Simulation summary

Calculations on TaNb2Be9 in R-3m, no. 166 with r2SCAN yield a modulus of rigidity (G) of 139 GPa and a Young's modulus (Y) of 324 GPa.

With the study of a defect (r²SCAN, against HSE06's band edges), we obtain for sodium at an interstitial site in MgAl2GeN4 in I-42m, no. 121 a defect formation energy at mid-gap under the most favorable growth conditions of 4.88 eV and an interstitial formation energy at mid-gap (elemental reference) of 4.48 eV.